Computed values

Formula	System	Functional	Remark	(0/1-) defect level above the top of the valence band [eV]	(0/1-) defect level below the bottom of the conduction band [eV]	measured
GaAs	zinc substitutional on gallium (Zn_Ga)	r2SCAN with HSE06 band edges + a hydrogenic model with r2SCAN's band mass	spin-orbit coupling matters here, and is left out; this method missed its lab check	0.03	1.33	GaAs (F-43m): defect level above the valence band = 0.0307 eV (for Zn, acceptor, Ga site), defect level above the valence band = 30 meV (for Zn, acceptor)